According to r²SCAN, the (110) face of tetragonal Pd8Sn [I4/mmm, no. 139] (d_slab = 5.9 Å) has a mean distance to the nearest neighbour of 2.757 Å, a distance between the film's outermost nuclei of 3.909 Å and a shortest distance between two atoms of 2.744 Å.
At the HSE06 level, the (11-20) face of rhombohedral Cd5SSe3Te [R3m, no. 160] (d_slab = 6.5 Å) shows a mean distance to the nearest neighbour of 2.592 Å, a distance between the film's outermost nuclei of 5.125 Å and a shortest distance between two atoms of 2.469 Å.
At the HSE06 level, the (100) face of tetragonal Cs3Ag2Cl3Br2 [I4/mmm, no. 139] (d_slab = 5.1 Å) shows a mean distance to the nearest neighbour of 2.903 Å, a distance between the film's outermost nuclei of 3.368 Å and a shortest distance between two atoms of 2.552 Å.
According to r²SCAN, the (100) face of tetragonal RuIr2Cu2Al4 [I-4m2, no. 119] (d_slab = 6.1 Å) has a mean distance to the nearest neighbour of 2.401 Å, a distance between the film's outermost nuclei of 5.281 Å and a shortest distance between two atoms of 2.308 Å.
At the r²SCAN level, the (110) surface of Sc3ZnN [Cmcm] (9.4 Å film) shows a mean distance to the nearest neighbour of 2.280 Å, a distance between the film's outermost nuclei of 8.305 Å and a shortest distance between two atoms of 2.052 Å.
According to r²SCAN, the (11-20) face of trigonal SrLaIr2Ga2 [P-3m1, no. 164] (d_slab = 6.4 Å) has a mean distance to the nearest neighbour of 2.647 Å, a distance between the film's outermost nuclei of 4.202 Å and a shortest distance between two atoms of 2.389 Å.
At the r²SCAN level, the (110) face of tetragonal TiTa2NbC4 [P4mm, no. 99] (d_slab = 8.8 Å) shows a mean distance to the nearest neighbour of 2.116 Å, a distance between the film's outermost nuclei of 6.760 Å and a shortest distance between two atoms of 2.036 Å.
At the r²SCAN level, the (110) face of cubic HfRuCoAl [F-43m, no. 216] (d_slab = 8.6 Å) shows a mean distance to the nearest neighbour of 2.570 Å, a distance between the film's outermost nuclei of 6.576 Å and a shortest distance between two atoms of 2.488 Å.
According to HSE06, the (001) face of tetragonal lithia [P42/mnm, no. 136] (d_slab = 13.8 Å) has a mean distance to the nearest neighbour of 1.845 Å, a distance between the film's outermost nuclei of 12.05 Å and a shortest distance between two atoms of 1.742 Å.
At the r²SCAN level, the (001) surface of Sc6FeZn5 [Immm] (6.9 Å film) shows a mean distance to the nearest neighbour of 2.761 Å, a distance between the film's outermost nuclei of 4.604 Å and a shortest distance between two atoms of 2.722 Å.
According to r²SCAN, the (110) face of tetragonal Ru4FeIr4 [I4/mmm, no. 139] (d_slab = 11.3 Å) has a mean distance to the nearest neighbour of 2.591 Å, a distance between the film's outermost nuclei of 9.340 Å and a shortest distance between two atoms of 2.571 Å.
According to GGA-PBEsol, the (10-11) surface of In8GaSn6 [R-3] (13.6 Å film) has a mean distance to the nearest neighbour of 3.037 Å, a distance between the film's outermost nuclei of 12.28 Å and a shortest distance between two atoms of 2.828 Å.
At the GGA-PBEsol level, a (110) surface slab of Cs2NaTiBr6 (thickness ≈ 8 Å, I substituted for the outermost Br) shows a mean distance to the nearest neighbour of 2.858 Å, a height between the outermost atoms of 7.717 Å and a distance from a replaced site to the nearest atom of the rest of the film of 2.673 Å.
According to HSE06, the (100) surface of Al5P4Sb [I-4] (13.3 Å film) has a mean distance to the nearest neighbour of 2.371 Å, a distance between the film's outermost nuclei of 12.37 Å and a shortest distance between two atoms of 2.293 Å.
According to GGA-PBEsol, the (100) face of tetragonal SmScGe [I4/mmm, no. 139] (d_slab = 8.6 Å) has a mean distance to the nearest neighbour of 2.854 Å, a distance between the film's outermost nuclei of 7.092 Å and a shortest distance between two atoms of 2.697 Å.
At the r²SCAN level, the (100) surface of Y5NiSe4 [I4/m] (8.9 Å film) shows a mean distance to the nearest neighbour of 2.717 Å, a distance between the film's outermost nuclei of 8.448 Å and a shortest distance between two atoms of 2.595 Å.